First-principles data

r2SCAN meta-GGA predicts that CuRhMnMg (I-4m2, No. 119) has a resistivity × MFP, worst axis of 23.6 ×10⁻¹⁶ Ω m².
r2SCAN+rVV10 predicts that TbCsSiS4 (P212121, No. 19) has a hole effective mass along the b axis of 0.94 mₑ and a mh* (∥ a) of 3.1 mₑ.
r2SCAN+rVV10 gives PdAsSe4 (P2/m, No. 10) a wavelength of the dip in R(λ) of 470 nm and a reflectance at the local minimum of the reflection spectrum of 44 %.
r2SCAN meta-GGA predicts that In2Cu2PtNiZr2 (P-4m2, No. 115) has a density of states at the Fermi energy including spin-orbit interaction of 0.36 per eV per atom.
r2SCAN meta-GGA gives Ga4Sc2La (Immm, No. 71) an unscreened plasma frequency of 2.95 eV, an rms Fermi velocity ⟨v_F²⟩^(1/2) of 3.40 ×10⁵ m/s, a λ × ρ0 of 21.0 ×10⁻¹⁶ Ω m², a plasma frequency along the direction where it is lowest of 2.01 eV, a plasma frequency along the direction where it is highest of 3.59 eV and a product of bulk resistivity and mean free path (ρ0λ) along the optimal axis of 15.0 ×10⁻¹⁶ Ω m².
r2SCAN meta-GGA gives BiRhDy (P-62m, No. 189) a 5d-projected local density of states at the Fermi level per eV per dysprosium atom of 0.36, a 4d-projected local density of states at the Fermi level per eV per rhodium atom of 0.56, a 6s-projected local density of states at the Fermi level per eV per bismuth atom of 0.072 and a 6p-projected local density of states at the Fermi level per eV per bismuth atom of 0.28.
r2SCAN meta-GGA predicts that Ru4V3Ta (R-3m, No. 166) has a ⟨V_Bader⟩(Ta) of 12.6 Å^3, a ⟨V_Bader⟩(V) of 9.7 Å^3 and a ⟨V_Bader⟩(Ru) of 17.9 Å^3.
r2SCAN meta-GGA gives Mg2CoNi2Zn5 (P4/mbm) a magnetic moment per atom of 0.00 μB/atom.
r2SCAN+U gives Ce2TeF4 (R-3m, No. 166) a volume per atom of 17.7 Å3/atom.
r2SCAN meta-GGA gives Ga (P-1, No. 2) a number of 4s electrons per gallium atom in filled states of 1.1, a Ga 4s-band center vs. EF (occupied states) of -5.67 eV, a number of 4p electrons per gallium atom in filled states of 1.8 and a Ga 4p-band center vs. EF (occupied states) of -4.13 eV.
r2SCAN meta-GGA predicts that the 237Np Mössbauer parameters of NpCa2Rb2O6 (C2/m, No. 12) has an isomeric shift of Np referred to NpAl2 of -60 mm/s.
r2SCAN meta-GGA predicts that ordered Hf0.2Ti0.8Mn (P4/mmm, No. 123) has a reflectance at 450 nm of 44 %, a reflectance at 550 nm of 41 %, a reflectance at 633 nm of 44 % and a reflectance at 650 nm of 45 %.